- Al₂O₃/In₀.₅Ga₀.₅As(001) with the substrate ending in a cation plane, Al atom (bonded to 4 O at 1.79 to 1.84 Å; 2.2 Å from the defect's centre; 4.6 Å into the amorphous Al2O3 from the interface) at an O vacancy (charge +2; 4.5 Å into the amorphous Al2O3 from the interface) in a stack: PBEsol ΔSCF on HSE06 geometries (remark: atoms' shifts narrowly missed their lab check; one small model of the interface; the alloy is an ordered stand-in; a final state kept from drawing electrons into an empty level; the frozen core made Al's shifts 12% off in test molecules) core-level Al 2p binding-energy shift (relative to the mean line inside the amorphous Al2O3 without the defect) 1.36 eV, initial-state part of the Al 2p shift (relative to the mean line inside the amorphous Al2O3 without the defect) 1.38 eV, final-state (screening) part of the Al 2p shift (relative to the mean line inside the amorphous Al2O3 without the defect) -0.02 eV
- Si(111):OH (one OH bound to each first-layer Si), etch step (*Si)3Si(OH) + HCl(g) → (*Si)3SiCl + H2O(g) (HCl replacing OH), simulation box with 1.15 nm² in-plane area: transition-state theory on HSE06-D3(BJ)//r²SCAN+rVV10 (remark: r2SCAN+rVV10 missed its lab check on barriers; a higher saddle may lie on the way; a lower path may exist; the saddle covers only a later part of the step) log10 of the rate of crossing the barrier in s⁻¹ (from the gas at 1 Torr, per free site, 25 °C) -1.6, log10 of the rate of crossing the barrier in s⁻¹ (from the gas at 1 Torr, per free site, 250 °C) -0.1, log10 of the rate of crossing the barrier in s⁻¹ (from the gas at 1 Torr, per free site, 600 °C) 0.7, log10 of the rate constant of crossing the barrier in s⁻¹ (from the start of the path, 25 °C) 1.0, log10 of the rate constant of crossing the barrier in s⁻¹ (from the start of the path, 250 °C) 6.1, log10 of the rate constant of crossing the barrier in s⁻¹ (from the start of the path, 600 °C) 8.8
- thermal ALD of Ru on Ru(0001) from Ru(Me-amd)2(CO)2, then O2, then H2, doses: 10 Pa for 2 s then 100 Pa for 10 s then 100 Pa for 10 s, with 5 s purges, Me-amd: N,N'-dimethylacetamidinate: a mean-field microkinetic model on rev-vdW-DF2 (worse than guessing on published processes) (remark: this model missed its lab check; the model has no sink for the precursor's carbon, so any that stays limits growth; no sign that the precursor is stable; the precursor may go on decomposing, so the real window may end far lower; the film may be impure) highest temperature of the ALD window (scanned from 50 to 400 °C) 400 °C
- h-boron nitride, substitutional O impurity at the N site: DD-RSH-CAM (remark: a charge may not be stable; this method missed its lab check) transition level above valence band (+1/0) 5.53 eV, transition level below conduction band (+1/0) 1.20 eV, transition level above valence band (0/-1) 5.65 eV, transition level below conduction band (0/-1) 1.08 eV [measured: BN (h-BN, P63/mmc): defect level below the conduction band 0.6 eV (for O, donor, O on N site); BN (hexagonal, P63/mmc): defect level below the conduction band 0.56 eV (for O, donor, O on N site, temperature-dependent resistivity)]
- GaSb (F-43m), perfect 60° dislocation, Burgers vector 1/2⟨110⟩, line along ⟨110⟩, glide plane (111), core structure: Ga core: glide set, with a 5/7 ring and a single period; Sb core: glide set, with a 5/7 ring and its core atoms paired along the line, dipole array with cores 21 Å apart: DFT (r2SCAN) (remark: not checked against measurements) shortest Ga-Sb bond (at the Sb core) 2.59 Å, longest Ga-Sb bond (at the Sb core) 2.88 Å, shortest Sb-Sb bond (at the Sb core) 2.86 Å, longest Sb-Sb bond (at the Sb core) 3.11 Å
- interstitial carbon near the 4H-SiC(11̄00)/SiO₂ interface, 0.1 Å into the amorphous SiO2 from interface 1, bonded to 1 C + 1 O + 1 Si at charge +2, bonded to 1 C + 3 Si at charge -2: hybrid DFT (HSE06) (remark: one site in one model) net spin moment (charge state +1) 1 μB, length of the C atom's shortest bond, to C (charge state +1) 1.308 Å, intrinsic atomic orbital (IAO) charge of the C atom (charge state +1) -0.41 e, largest Hirshfeld spin of one atom, on C (charge state +1) 0.44 μB
- gas-phase reaction ZrHCl3 → ZrCl3 + H: ωB97M(2)//PBE0-D3(BJ) (remark: not checked against measurements) bond dissociation enthalpy at 298 K 284.9 kJ/mol
- clean (110) surface of RuAl, O atom (bonded to C, and to Al and Ru of the surface) of intact adsorbed HCHO, surface coverage 1.00 nm⁻²: r²SCAN on r²SCAN+rVV10 geometries Bader charge of O (ground state) -1.26 e, Bader charge of O (with the core hole, counting its charge) -0.81 e, adsorbate's gain of Bader electrons with the core hole (which overstates the charge transfer) 0.63
- zinc-blende SiGe, complex formed by a substitutional Sb impurity at the Si site and a Ge vacancy, ordered alloy, total magnetic moment 0 μB for q = -1 and 1 μB for q = -2: DD-r²SCAN (remark: it has rearranged away from the named sites; the same atoms are lower as another defect) mass-weighted displacement ΔQ between the charge states (-1/-2) 9.24 amu^½ Å, largest displacement of an atom between the charge states (-1/-2) 0.64 Å
- amorphous phase of In-Ga-Zn-O with 1:1:4 cation stoichiometry, O atom (bonded to 1 In, 1 Ga and 2 Zn; 3.27 Å from the defect) at an O vacancy holding one H (charge -1; as H on metal; the missing O was bonded to 1 Ga and 2 Zn; nearest metals Zn at 1.6 Å, Zn at 1.7 Å, Zn at 2.1 Å, Zn at 2.2 Å and Zn at 3.3 Å): DFT (r2SCAN) (remark: such values missed their lab check; a learned potential made the glass; it may ionize in a larger cell; metals trap two of the electrons, and in HSE06 such forms are almost never as stable as charge +1; includes a lasting rearrangement of the glass; the sign means little, as η is near 1) quadrupole coupling C_Q of ¹⁷O -3.25 MHz, field-gradient asymmetry η 0.93
- Ti5Al2C3 (R-3m), r2SCAN structure: PBEsol + Boltzmann transport with a constant mean free path (remark: the same calculation in r2SCAN missed its lab check; so anisotropic that a polycrystal's value can lie far from the mean) apparent carrier density from the size of the mean Hall coefficient at 295 K 6.49 ×10²² cm⁻³, Hall mobility at 295 K per nm of mean free path 0.507 cm²/(V s)
- wurtzite-structure AlN with 33.3% of its cation sites occupied by La, (0001) epitaxial film, -1% biaxial strain, alloy modeled by one Al₃₂La₁₆N₄₈ SQS: DFT-PBEsol (remark: the same calculation in r2SCAN+rVV10 missed its lab check) optical permittivity perpendicular to c 6.71, optical permittivity along c 6.69
- clean Au(111) single-crystal surface, ordered monolayer of the thiol C12H26S (R-SH → RS* + ½ H2, R = dodecyl), grafting density 4.58 molecules/nm², 1 per simulation cell: r²SCAN+rVV10 on rev-vdW-DF2 geometries (remark: not checked against measurements; without the herringbone reconstruction) work function of the uncoated surface 5.25 eV
- an isolated pair of neutral Sc and Rb atoms, lowest electronic state found, relative to the separate atoms: scalar-relativistic LDA (remark: not checked against measurements) interaction energy (2 Å apart) 2.759 eV, interaction energy (2.2 Å apart) 1.095 eV, interaction energy (2.4 Å apart) 0.295 eV, interaction energy (2.6 Å apart) -0.134 eV, interaction energy (2.8 Å apart) -0.384 eV, interaction energy (3 Å apart) -0.518 eV
- α-quartz SiO2 (P3221), F on O's site next to F on O's site, in its lowest form at each charge: hybrid DFT (HSE06) (remark: the pair may not be bound; not checked against measurements) slope of the formation energy with tensile biaxial strain in the (001) plane (charge -2, Fermi level at the valence band top) 50 meV/%, slope of the formation energy with tensile strain under uniaxial stress along [100] (charge -2, Fermi level at the valence band top, minimum over orientations) -29 meV/%, slope of the formation energy with tensile strain under uniaxial stress along [100] (charge -2, Fermi level at the valence band top, maximum over orientations) 88 meV/%
- amorphous HfO₂ with a surface OH density of 6.7 nm⁻², C atom (bonded to 2 H, C and S) of intact adsorbed BuSH, surface coverage 0.84 nm⁻²: r²SCAN ΔSCF on r²SCAN+rVV10 geometries (remark: not checked against measurements; one small patch, and a learned potential made the glass) core-level C 1s binding-energy shift (relative to C bonded to 2 H, C and S in gaseous BuSH) -1.07 eV, initial-state part of the C 1s shift (relative to C bonded to 2 H, C and S in gaseous BuSH) 0.30 eV, final-state (screening) part of the C 1s shift (relative to C bonded to 2 H, C and S in gaseous BuSH) -1.37 eV
- bare (111) surface of Cu₂O, ordered monolayer of the phosphonic acid C7H9O3P (R-PO(OH)2 → RPO3H* + H*, R = benzyl, H* on a surface anion), grafting density 3.23 molecules/nm², 1 per simulation cell: rev-vdW-DF2 (remark: this kind of calculation missed its lab check; such changes were mostly too negative; a non-stoichiometric surface may be more stable; includes a rearrangement of the surface) change in work function on coating (the step in the vacuum level, with no band bending) -1.00 eV
- amorphous Ga₂O₃, Ga atom (bonded to 4 O at 1.83 to 1.87 Å) (the highest in coupling of 3 such), quenched, defect-free, sample ID 4: r²SCAN with semicore states (remark: such values missed their lab check; a learned potential made the glass) quadrupole coupling C_Q of ⁷¹Ga 34.0 MHz
- bond scission in CH₂NC* to give CH₂* and CN* on a β-Mo₂N(001) slab terminated by Mo and N atoms: r²SCAN+rVV10//rev-vdW-DF2 (remark: the same calculation in rev-vdW-DF2 missed its lab check; the program warned about an electronic state) activation barrier from the adsorbed reactant 1.23 eV
- Si2H6 adsorbed on Si-terminated MnP-type RhSi(011) (axes b < a < c): detailed balance with unit sticking on rev-vdW-DF2 (remark: this method missed its lab check on binding energies; some starts fell apart, so it may be short-lived) log10 of the desorption rate constant in s⁻¹ (200 °C) 8.1, log10 of the desorption rate constant in s⁻¹ (300 °C) 9.7, log10 of the desorption rate constant in s⁻¹ (400 °C) 10.8
- a-InGaZnO₄ obtained at a quenching rate of 3 K ps⁻¹, nearest metal to an H on metal at an O vacancy holding one H (charge +1): r²SCAN ΔSCF (remark: not checked against measurements; a learned potential made the glass; without the cell's charged background, about 0.2 eV higher per unit of positive charge; most sites include a lasting rearrangement of the glass) core-level Ga 2p binding-energy shift (relative to its element's mean in the defect-free film, mean over 9 sites where that is Ga) 0.18 eV, core-level Ga 2p binding-energy shift (relative to its element's mean in the defect-free film, lowest of 9 sites where that is Ga) -0.07 eV, core-level Ga 2p binding-energy shift (relative to its element's mean in the defect-free film, highest of 9 sites where that is Ga) 0.45 eV
- isolated neutral Be–Te diatomic system, lowest-energy state found, zero impact parameter, as a function of c.m. collision energy: scalar-relativistic PBE0 (remark: not checked against measurements) distance of closest approach (at 1 eV) 1.610 Å, distance of closest approach (at 3 eV) 1.525 Å, distance of closest approach (at 10 eV) 1.346 Å, distance of closest approach (at 30 eV) 1.100 Å, distance of closest approach (at 100 eV) 0.811 Å, distance of closest approach (at 300 eV) 0.588 Å
- substitutional N at the O site in a-InGaZnO with In:Ga:Zn = 1:2:1, O site originally coordinated by Ga (1.85 Å), Zn (1.94 Å) and In (2.27 Å): hybrid DFT (HSE06) (remark: a learned potential made the glass; not checked against measurements, and a related check on crystals missed; a single hole may be bound too weakly; one site in one model) effective correlation energy U 0.95 eV
- the reaction Mo((CH3)3CN)2(N(CH3)2)2(g) + 2 SiH4(g) → MoSi2(s) + (CH3)3CNH2(g) + CH3C(CH2)CH3(g) + 2 CH3NCH2(g) + 3 H2(g) + NH3(g): RPBE//rev-vdW-DF2 (remark: this method missed its lab check, putting depositions too far uphill) electronic reaction energy -0.74 eV, reaction free energy with each gas at 1 bar (200 °C) -4.15 eV, reaction free energy with each gas at 1 bar (300 °C) -4.83 eV, reaction free energy with each gas at 1 bar (400 °C) -5.51 eV